{"compound": "CoNi", "space_group": "R-3m", "system": "(0001) surface", "method": "r2SCAN", "specific surface energy [J m-2]": 2.21}
{"compound": "L12 Ni3Pt", "space_group": "Pm-3m", "system": "(211) surface", "method": "r2SCAN", "specific surface energy [J m-2]": 2.22}
{"compound": "LiCaBi", "space_group": "Pnma", "system": "(100) surface", "method": "r2SCAN", "specific surface energy [J m-2]": 0.71}
{"compound": "Fe₂Co₂Ge", "space_group": "R3̄m, rhombohedral", "system": "(112̄0) surface plane", "method": "r2SCAN", "specific surface energy [J m-2]": 2.12}
{"compound": "Mg2HgTe3", "space_group": "Cc", "system": "(101) surface", "method": "r2SCAN", "specific surface energy [J m-2]": 0.30}
{"compound": "Ba₄FeNbO₈", "space_group": "P2₁/c, monoclinic", "system": "(101) surface plane", "method": "r2SCAN+U", "specific surface energy [J m-2]": 0.69}
{"compound": "LiAg3O2", "space_group": "Ibam", "system": "(110) surface", "method": "r2SCAN", "specific surface energy [J m-2]": 0.63}
{"compound": "ErPtSi", "space_group": "Pnma, orthorhombic", "system": "(301) surface plane", "method": "r2SCAN", "specific surface energy [J m-2]": 1.67}
{"compound": "VRe2O9", "space_group": "P4/ncc", "system": "(100) surface", "method": "r2SCAN+rVV10", "specific surface energy [J m-2]": 0.39}
{"compound": "HfMoP", "space_group": "P6̄2m, hexagonal", "system": "(303̄1) surface plane", "method": "r2SCAN+rVV10", "specific surface energy [J m-2]": 2.86}
{"compound": "Sc₂Mn₁₂GaGe₁₁", "space_group": "P6̄m2, hexagonal", "system": "(101̄0) surface plane", "method": "r2SCAN", "specific surface energy [J m-2]": 1.40}
{"compound": "HgSbP", "space_group": "I2₁2₁2₁, orthorhombic", "system": "(112) surface plane", "method": "r2SCAN", "remark": "perhaps lowered by a distortion", "specific surface energy [J m-2]": 0.33}
{"compound": "NiRh₃Zn₄", "space_group": "P4/mmm, tetragonal", "system": "(110) surface plane, treated as non-magnetic", "method": "r2SCAN", "specific surface energy [J m-2]": 1.86}
{"compound": "ReCo₂", "space_group": "Fd3̄m, cubic", "system": "(100) surface plane", "method": "r2SCAN", "specific surface energy [J m-2]": 3.05}
{"compound": "Fe₈Pt", "space_group": "I4/mmm, tetragonal", "system": "(310) surface plane", "method": "r2SCAN", "specific surface energy [J m-2]": 2.44}
{"compound": "LiFe₆Ge₅", "space_group": "R3̄m, rhombohedral", "system": "(011̄2) surface plane", "method": "r2SCAN", "specific surface energy [J m-2]": 1.36}
{"compound": "GdPdZn", "space_group": "P6̄2m, hexagonal", "system": "(202̄1) surface plane", "method": "r2SCAN", "specific surface energy [J m-2]": 1.18}
{"compound": "ZnGaAlO₄", "space_group": "Imma, orthorhombic", "system": "(001) surface plane", "method": "r2SCAN+rVV10", "specific surface energy [J m-2]": 1.67}
{"compound": "Fe₅B₆", "space_group": "Cmmm, orthorhombic", "system": "(131) surface plane", "method": "r2SCAN", "specific surface energy [J m-2]": 1.81}
{"compound": "V₈MoTc₂", "space_group": "C2/m, monoclinic", "system": "(403̄) surface plane", "method": "r2SCAN", "specific surface energy [J m-2]": 2.96}
{"compound": "InAsSe", "space_group": "Pnma, orthorhombic", "system": "(001) surface plane", "method": "r2SCAN+rVV10", "specific surface energy [J m-2]": 0.19}
{"compound": "Cu₂MgGeTe₄", "space_group": "I4̄2m, tetragonal", "system": "(001) surface plane", "method": "r2SCAN", "remark": "may be polar", "specific surface energy [J m-2]": 0.77}
{"compound": "Bi₅Ru₂O₁₂", "space_group": "C2/m, monoclinic", "system": "(101̄) surface plane", "method": "r2SCAN", "specific surface energy [J m-2]": 0.36}
{"compound": "ReCoBe", "space_group": "Imma, orthorhombic", "system": "(100) surface plane", "method": "r2SCAN", "specific surface energy [J m-2]": 3.13}
{"compound": "ScNb₂O₆", "space_group": "P4₂/mnm, tetragonal", "system": "(110) surface plane", "method": "r2SCAN", "specific surface energy [J m-2]": 0.65}
{"compound": "Au₇Tl₂", "space_group": "R3̄m, rhombohedral", "system": "(011̄8) surface plane", "method": "r2SCAN", "specific surface energy [J m-2]": 0.62}
{"compound": "SrZn(CO₃)₂", "space_group": "R3̄, rhombohedral", "system": "(0001) surface plane", "method": "r2SCAN+rVV10", "specific surface energy [J m-2]": 0.80}
{"compound": "Bi₃InSe₆", "space_group": "R3m, rhombohedral", "system": "(101̄7) surface plane", "method": "r2SCAN+rVV10", "specific surface energy [J m-2]": 0.48}
{"compound": "Ca₆Zn₂N", "space_group": "Fm3̄m, cubic", "system": "(100) surface plane", "method": "r2SCAN", "specific surface energy [J m-2]": 0.54}
{"compound": "MnSc₂Se₂S₂", "space_group": "Imma, orthorhombic", "system": "(110) surface plane", "method": "r2SCAN", "remark": "may be polar", "specific surface energy [J m-2]": 0.69}
{"compound": "Ba₂LaFe₃O₉", "space_group": "P4/mmm, tetragonal", "system": "(110) surface plane", "method": "r2SCAN", "specific surface energy [J m-2]": 0.99}
{"compound": "Fe₂ReAl", "space_group": "Fm3̄m, cubic", "system": "(331) surface plane", "method": "r2SCAN", "specific surface energy [J m-2]": 2.40}